Calculated properties

Crystal  Symmetry  Functional  Remark  Heat of formation [eV/atom]  measured
GaAl3P2As2  R3m  PBE+D3  -  -0.5  -
Sn2GePb  P-4m2  vdW-DF2  -  0.1  -
In2Ga3N5  R3m  DFT (LDA)  -  -0.5  -
Sr3FeN3  P63/m  PET-OMat-S (machine-learned potential)  not the ground state  -0.7  -
α-quartz silica  P3_121  DFT-PBE  -  -2.8  formation enthalpy = -911.5 kJ/mol (low-temperature quartz, 298 K)
GaB3N2Sb2  Pmm2  DFT-r2SCAN  doubtful: it includes the strain energy of another functional's geometry  0.5  -
Sn2NbTiO6  I4mm  DFT-PBEsol  -  -2.2  -
TaTiC  P-3m1  DFT-PBEsol  -  -0.6  -
Cd5Hg2SeTe6  Imm2  PBE+D4  doubtful: it includes the strain energy of another functional's geometry  -0.3  -
Mg3Y2Sb4  P-43m  DFT-PBE  -  -0.5  -
Sn2GeSe3  P-3m1  PET-OMAD-S (machine-learned potential)  -  -0.4  -
SiGe7  P3m1  DFT-PBEsol  -  0.0  -